PBEsol on rescaled r2SCAN geometries predicts that He trapped at a vacancy of Rh in RhSi (space group Pnma) (remark: not checked against measurements) has a log₁₀ cv for 50% He trapping at 100 °C (cv in vacancies per host atom) of -29.9, a log₁₀ cv for 50% He trapping at 400 °C (cv in vacancies per host atom) of -16.8 and a log₁₀ cv for 50% He trapping at 800 °C (cv in vacancies per host atom) of -10.8.
PBEsol on rescaled r2SCAN geometries predicts that He trapped at a vacancy of N in Ta2N (space group P-31m) (the lowest of the inequivalent N sites) (remark: not checked against measurements) has a log₁₀ cv for 50% He trapping at 100 °C (cv in vacancies per host atom) of -16.1, a log₁₀ cv for 50% He trapping at 400 °C (cv in vacancies per host atom) of -9.0 and a log₁₀ cv for 50% He trapping at 800 °C (cv in vacancies per host atom) of -5.7.
r2SCAN meta-GGA predicts that He bound to the Ru vacancy in ruthenium dioxide (RuO2) (space group No. 136) (remark: not checked against measurements; run without spin, though r2SCAN would give the crystal moments) has a log₁₀ cv for 50% He trapping at 100 °C (cv in vacancies per host atom) of -21.4, a log₁₀ cv for 50% He trapping at 400 °C (cv in vacancies per host atom) of -12.1 and a log₁₀ cv for 50% He trapping at 800 °C (cv in vacancies per host atom) of -7.7.